Calculated properties

TASK on r²SCAN+rVV10 geometries run on metal-ferroelectric-metal stack of (001)-oriented Pca2_1 HfO2 and Si-terminated CoSi2(001) at zero bias, 8 cation layers thick, fluorite-type CoSi2 strained to match the film, abrupt interfaces, single domain, polarization relative to cubic fluorite (remark: the same calculation in r2SCAN+rVV10 missed its lab check; the electrode is strained by up to 5.6%; includes any change in the interface's bonding) finished: change in the electron barrier on polarization switching (pointing away from the electrode minus toward it) = 0.00 eV
PBEsol on r²SCAN+rVV10 geometries run on orthorhombic (Pca2_1) Hf0.5Zr0.5O2(001) ferroelectric capacitor with Mo(110) electrodes at zero bias, 8 cation planes thick, ordered alloy, bcc Mo strained to fit the film, abrupt single-domain model, polarization counted from cubic fluorite, with 1/2 O added for each outermost cation at its top interface, at the bottom electrode (remark: the same calculation in r2SCAN+rVV10 missed its lab check; includes any change in the interface's bonding) finished: change in the electron barrier on polarization switching (pointing away from the electrode minus toward it) = 0.06 eV
r²SCAN+rVV10 run on (001)-oriented polar orthorhombic Hf0.5Zr0.5O2 (space group Pca2_1) between short-circuited nitrogen-terminated TiN(111) electrodes, 8-cation-layer ordered-alloy film, NaCl-type TiN coherently strained to it, single domain, atomically abrupt interfaces, cubic fluorite as the polarization reference (remark: this method missed its lab check; an electrode reconstructed; includes any change in the interface's bonding) finished: change in the electron barrier on polarization switching (pointing away from the electrode minus toward it) = -1.51 eV, effective screening length = -0.092 Å
LDA on r²SCAN+rVV10 geometries run on orthorhombic (Pca2_1) Hf0.5Zr0.5O2(001) ferroelectric capacitor with W(110) electrodes at zero bias, 10-cation-layer monodomain ordered-alloy film, abrupt interfaces, body-centered cubic tungsten strained to match, cubic fluorite as the polarization reference (remark: the same calculation in r2SCAN+rVV10 missed its lab check; includes any change in the interface's bonding) finished: change in the electron barrier on polarization switching (pointing away from the electrode minus toward it) = -0.44 eV
RPBE on r²SCAN+rVV10 geometries run on a shorted capacitor of wurtzite Zn0.67Mg0.33O (0001) between Al-ended IrAl(001) electrodes, 8 cation planes thick, ordered alloy with zigzag chains of the rarer cation, CsCl-type IrAl strained to fit the film, single domain (remark: the same calculation in r2SCAN+rVV10 missed its lab check; the electrode is strained by up to 6.2%; an interface reacted; a band edge is near the Fermi level in r2SCAN+rVV10, so carriers may spill into the film; includes any change in the interface's bonding) finished: change in the electron barrier on polarization switching (pointing away from the electrode minus toward it) = -0.58 eV
TASK on r²SCAN+rVV10 geometries run on wurtzite Al0.67Sc0.33N(0001) thin-film capacitor with its top and bottom Mo(110) electrodes shorted together, 8 cation planes thick, ordered alloy with zigzag chains of the rarer cation, bcc Mo strained to fit the film, abrupt single-domain model, with Pt in place of the metal of the electrode's first plane at its top interface, at the top electrode (remark: the same calculation in r2SCAN+rVV10 missed its lab check; an electrode reconstructed; includes any change in the interface's bonding) finished: change in the electron barrier on polarization switching (pointing away from the electrode minus toward it) = 0.39 eV
PBEsol with a finer k-mesh on r²SCAN+rVV10 geometries run on (001)-oriented polar orthorhombic Hf0.5Zr0.5O2 (space group Pca2_1) between short-circuited oxygen-terminated IrO2(100) electrodes, 8 cation planes thick, ordered alloy, rutile IrO2 strained to fit the film, abrupt single-domain model, polarization counted from cubic fluorite, with 1/2 O removed for each outermost cation at its top interface, at the top electrode (remark: the same calculation in r2SCAN+rVV10 missed its lab check; an electrode reconstructed; includes any change in the interface's bonding) finished: change in the electron barrier on polarization switching (pointing away from the electrode minus toward it) = 0.59 eV
LDA on r²SCAN+rVV10 geometries run on short-circuited Ni(111)/HfO2(111)/Ni(111) capacitor with the film in the ferroelectric Pca2_1 phase, sharp-interface monodomain model, 6 cation planes, fcc Ni strained to the film's in-plane cell, cubic fluorite reference for P (remark: the same calculation in r2SCAN+rVV10 missed its lab check; includes any change in the interface's bonding) finished: change in the electron barrier on polarization switching (pointing away from the electrode minus toward it) = -0.01 eV
RPBE on r²SCAN+rVV10 geometries run on orthorhombic (Pca2_1) Hf0.5Zr0.5O2(001) ferroelectric capacitor with Pt(110) electrodes at zero bias, 8 cation planes in the ordered alloy film, lattice mismatch taken up by straining the fcc platinum, sharp-interface monodomain model, polarization relative to the cubic fluorite parent (remark: the same calculation in r2SCAN+rVV10 missed its lab check; the electrode is strained by up to 5.7%; an electrode reconstructed; includes any change in the interface's bonding) finished: change in the electron barrier on polarization switching (pointing away from the electrode minus toward it) = -0.81 eV
PBEsol on r²SCAN+rVV10 geometries run on orthorhombic (Pca2_1) HfO2(001) ferroelectric capacitor with W(110) electrodes at zero bias, 8 cation planes thick, bcc W strained to fit the film, abrupt single-domain model, polarization counted from cubic fluorite, with 1/2 O added for each outermost cation at its top interface, at the top electrode (remark: the same calculation in r2SCAN+rVV10 missed its lab check; includes any change in the interface's bonding) finished: change in the electron barrier on polarization switching (pointing away from the electrode minus toward it) = -0.14 eV
TASK on r²SCAN+rVV10 geometries run on short-circuited Ir(111)/Hf0.5Zr0.5O2(111)/Ir(111) capacitor with the film in the ferroelectric Pca2_1 phase, 6 cation planes thick, ordered alloy, fcc Ir strained to fit the film, abrupt single-domain model, polarization counted from cubic fluorite, with 1/2 O removed and 1/2 N added for each outermost cation at its top interface, at the bottom electrode (remark: the same calculation in r2SCAN+rVV10 missed its lab check; includes any change in the interface's bonding) finished: change in the electron barrier on polarization switching (pointing away from the electrode minus toward it) = -0.21 eV
PBEsol with a finer k-mesh on r²SCAN+rVV10 geometries run on (001)-oriented polar orthorhombic HfO2 (space group Pca2_1) between short-circuited carbon-terminated TiC(111) electrodes, 8 cation planes thick, rock-salt TiC strained to fit the film, single domain, polarization counted from cubic fluorite (remark: the same calculation in r2SCAN+rVV10 missed its lab check; an electrode reconstructed; an interface reacted; includes any change in the interface's bonding) finished: change in the electron barrier on polarization switching (pointing away from the electrode minus toward it) = -1.13 eV
PBEsol on r²SCAN+rVV10 geometries run on orthorhombic (Pca2_1) ZrO2(001) ferroelectric capacitor with Mo(110) electrodes at zero bias, 8 cation planes thick, bcc Mo strained to fit the film, abrupt single-domain model, polarization counted from cubic fluorite, with 1/2 H added for each outermost cation at its top interface, at the bottom electrode (remark: the same calculation in r2SCAN+rVV10 missed its lab check; includes any change in the interface's bonding) finished: change in the electron barrier on polarization switching (pointing away from the electrode minus toward it) = 0.01 eV
LDA on r²SCAN+rVV10 geometries run on short-circuited TiN(111)/wz-Al0.67Sc0.33N(0001)/TiN(111) heterostructure with each electrode terminated by its Ti plane, 8 cation planes thick, ordered alloy with zigzag chains of the rarer cation, rock-salt TiN strained to fit the film, single domain, with Al in place of the metal of the electrode's first plane at its top interface, at the top electrode (remark: the same calculation in r2SCAN+rVV10 missed its lab check; the electrode is strained by up to 5.6%; an interface reacted; includes any change in the interface's bonding) finished: change in the electron barrier on polarization switching (pointing away from the electrode minus toward it) = -0.94 eV
spin-polarized r²SCAN+rVV10 on geometries relaxed without spin run on a shorted capacitor of wurtzite GaN (0001) between V-ended VN(111) electrodes, 8 cation planes thick, rock-salt VN strained to fit the film, single domain (remark: the same calculation in r2SCAN+rVV10 missed its lab check; an interface reacted; carriers spilled into the film in r2SCAN+rVV10, so barriers and fields reflect a pinned band edge, not the interface; includes any change in the interface's bonding) finished: change in the electron barrier on polarization switching (pointing away from the electrode minus toward it) = -2.19 eV